Q: What does transition-state theory on RPBE with PBEsol's prefactor give for Sn/Pt(111) (single adatom, B step, triangular microfacet) (remark: the same calculation in r2SCAN+rVV10 missed its lab check on barriers; the program warned about an electronic state)?
A: The downhill hop rate across the step edge, per path, 25 °C is 270000 s⁻¹, the downhill hop rate across the step edge, per path, 100 °C is 6.2e+06 s⁻¹, the downhill hop rate across the step edge, per path, 250 °C is 2.1e+08 s⁻¹ and the downhill hop rate across the step edge, per path, 400 °C is 1.5e+09 s⁻¹.

Task: estimate the transition-state theory on RPBE with r2SCAN+rVV10's prefactor result for a single adatom of Cr at a step of type A (square microfacet) on Al(111) (remark: the same calculation in r2SCAN+rVV10 missed its lab check on barriers).
Answer: downhill hop rate across the step edge, per path, 25 °C 1.9e+06 s⁻¹, downhill hop rate across the step edge, per path, 100 °C 3.2e+07 s⁻¹, downhill hop rate across the step edge, per path, 250 °C 8.1e+08 s⁻¹ and downhill hop rate across the step edge, per path, 400 °C 4.8e+09 s⁻¹